DFT results

compound  space group  functional  result
Sc2O2S  P63/mmc  r2SCAN meta-GGA  electrons per atom (filled shells, Sc 3d) 1.3; band centre from the valence band top (filled shells, Sc 3d) -3.57 eV; electrons per atom (filled shells, O 2p) 4.9; band centre from the valence band top (filled shells, O 2p) -3.69 eV; electrons per atom (filled shells, S 3p) 4.9; band centre from the valence band top (filled shells, S 3p) -2.12 eV
monoclinic Na(C2H5O2N)(NO3)  Cc, no. 9  r2SCAN+SOC  r2SCAN gap with the coupling 3.88 eV
monoclinic RbNaPuS3  P21/m, no. 11  r2SCAN+rVV10  net magnetic moment 0.7 μB/atom
monoclinic CuAsTe  C2/m, no. 12  r2SCAN meta-GGA  resistivity times mean free path along worst axis 79.8 ×10⁻¹⁶ Ω m²
tetragonal Mg3CuAu4  P4/mmm, no. 123  r2SCAN meta-GGA  bulk modulus 104 GPa
Ti3Pd4In  Pmma  r2SCAN meta-GGA  magnetisation 0.24 T; spin polarisation at Fermi level 33 %
Sn5AsSe4  I4/m  r2SCAN+rVV10  mean interband ε2 from 800 to 2500 nm 15
tetragonal V2RhIr  P4/mmm, no. 123  r2SCAN meta-GGA  mean Bader basin volume (V) 9.5 Å³; mean Bader basin volume (Rh) 16.4 Å³; mean Bader basin volume (Ir) 19.0 Å³
tetragonal ScPd2Cu  P4/mmm, no. 123  r2SCAN meta-GGA  nearest neighbours (Pd–Cu) 2.73 Å; nearest neighbours (Sc–Pd) 2.73 Å
tetragonal Pd2ZnAl2  P4/mbm, no. 127  r2SCAN meta-GGA  plasma frequency 5.37 eV; rms Fermi velocity 9.92 ×10⁵ m/s; resistivity times mean free path 17.6 ×10⁻¹⁶ Ω m²; lowest plasma frequency 5.29 eV; highest plasma frequency 5.53 eV; resistivity times mean free path along best axis 15.2 ×10⁻¹⁶ Ω m²
monoclinic SrY2Te4  P2/m, no. 10  r2SCAN+rVV10  mean electron effective mass 0.40 m_e
monoclinic NaV2AsO8  C2/m, no. 12  r2SCAN meta-GGA  electrons per atom (filled shells, V 3d) 2.9; band centre from the valence band top (filled shells, V 3d) -3.13 eV; electrons per atom (filled shells, As 4s) 0.6; band centre from the valence band top (filled shells, As 4s) -9.45 eV; electrons per atom (filled shells, As 4p) 1.1; band centre from the valence band top (filled shells, As 4p) -5.85 eV